First-principles data

Task: estimate the PBEsol on HSE06 geometries result for Si on Al's site next to a vacancy of O in theta-Al2O3 (space group C2/m) (charge 0, spin 1/2, on the Al site with 4 O at a mean 1.77 Å and the O site with 3 Al at a mean 1.79 Å, about C1 symmetry, nucleus: O with 1 Si at 1.70 Å and 2 Al at 1.88 to 1.94 Å, 4.27 Å from the atom with the most spin).
Answer: isotropic hyperfine interaction with the oxygen-17 nucleus -42.8 MHz, ¹⁷O dipolar hyperfine coupling T (A∥ = a_iso + 2T) -4.70 MHz and net spin within the atom's Voronoi cell 0.032 electrons

Q: What does DD-PBE0 on HSE06 geometries give for Tc on Zr's site in monoclinic ZrO2 (space group P21/c) (charge +2, spin 1/2, about C1 symmetry, nucleus: O with 1 Tc at 1.81 Å and 2 Zr at 2.27 to 2.28 Å, 1.81 Å from the atom with the most spin)?
A: The isotropic hyperfine interaction with the oxygen-17 nucleus is 0.87 MHz, the ¹⁷O dipolar hyperfine coupling T (A∥ = a_iso + 2T) is -12.7 MHz, the nuclear quadrupole coupling constant of ¹⁷O is 5.21 MHz and the net spin within the atom's Voronoi cell is 0.034 electrons.

Task: estimate the HSE06 result for a Rh-for-Hf substitution in m-HfO₂ (charge +1, spin 1, about C1 symmetry, nucleus: O with 1 Rh at 1.90 Å and 2 Hf at 2.09 to 2.17 Å, 1.9 Å from the atom with the most spin).
Answer: isotropic hyperfine interaction with the oxygen-17 nucleus -6.76 MHz, ¹⁷O dipolar hyperfine coupling T (A∥ = a_iso + 2T) -11.5 MHz, nuclear quadrupole coupling constant of ¹⁷O -6.54 MHz, asymmetry of the EFG tensor 0.31, net spin within the atom's Voronoi cell 0.122 electrons and atomic s spin population ρs (PAW sphere) 0.002 electrons

Q: What does HSE06 give for an interstitial H atom paired with a La-for-Hf substitution in ordered Hf₀.₅Zr₀.₅O₂ (space group Pc) (polar orthorhombic phase, Hf and Zr in alternate (001) planes, charge -1, spin 1/2, about C1 symmetry, nucleus: O with 1 H at 1.02 Å, 1 Hf at 2.09 Å, 1 Zr at 2.22 Å and 1 La at 2.48 Å, 3.51 Å from the atom with the most spin) (remark: this charge is never the stable one)?
A: The isotropic hyperfine interaction with the oxygen-17 nucleus is -74.8 MHz, the ¹⁷O dipolar hyperfine coupling T (A∥ = a_iso + 2T) is -11.6 MHz, the nuclear quadrupole coupling constant of ¹⁷O is -6.32 MHz, the asymmetry of the EFG tensor is 0.58, the net spin within the atom's Voronoi cell is 0.071 electrons and the atomic s spin population ρs (PAW sphere) is 0.008 electrons.

Q: What does PBEsol on HSE06 geometries give for an interstitial Na atom paired with a C-for-Si substitution in quartz (SiO₂) (space group P3₂21) (charge 0, spin 1/2, about C1 symmetry, nucleus: O with 1 C at 1.37 Å, 1 Si at 1.65 Å and 1 Na at 2.77 Å, 1.37 Å from the atom with the most spin)?
A: The isotropic hyperfine interaction with the oxygen-17 nucleus is -4.05 MHz, the ¹⁷O dipolar hyperfine coupling T (A∥ = a_iso + 2T) is -15.9 MHz, the nuclear quadrupole coupling constant of ¹⁷O is -8.64 MHz and the net spin within the atom's Voronoi cell is 0.089 electrons.

Task: estimate the HSE06 result for N on O's site next to N on O's site in MgO (space group Fm-3m) (charge +2, spin 1, about D2h symmetry, nucleus: O with 6 Mg at 2.09 to 2.17 Å, 2.72 Å from the atom with the most spin, mean of 4 alike).
Answer: isotropic hyperfine interaction with the oxygen-17 nucleus 1.65 MHz, ¹⁷O dipolar hyperfine coupling T (A∥ = a_iso + 2T) -1.41 MHz, nuclear quadrupole coupling constant of ¹⁷O 1.20 MHz, asymmetry of the EFG tensor 0.79, net spin within the atom's Voronoi cell 0.015 electrons and PAW-sphere p spin population of the atom 0.011 electrons

Task: estimate the DD-PBE0 on HSE06 geometries result for a Cu-for-Hf substitution in HfSiO₄ (space group I4₁/amd) (charge 0, spin 3/2, about Cs symmetry, nucleus: O with 1 Si at 1.64 Å, 1 Cu at 2.02 Å and 1 Hf at 2.27 Å, 2.02 Å from the atom with the most spin) (remark: a lower, rearranged state exists; the ground state is unsure).
Answer: isotropic hyperfine interaction with the oxygen-17 nucleus -25.4 MHz, ¹⁷O dipolar hyperfine coupling T (A∥ = a_iso + 2T) -5.18 MHz, nuclear quadrupole coupling constant of ¹⁷O 5.18 MHz and net spin within the atom's Voronoi cell 0.116 electrons